a free-standing (100) film of 6 cation layers cut from rutile (P42/mnm) GeO2, 2×2 cell, with 5 H2O taken up on each face per 51 Å² cell
functional: r2SCAN+rVV10
remark: not checked against measurements
surface stress along the 5.75 Å cell edge (tensile positive): -1.38 N/m
tension-positive surface stress at right angles to the cell's 5.75 Å side: -1.73 N/m
absolute off-diagonal component of the surface stress tensor, with one axis along the 5.75 Å cell edge: 0.00 N/m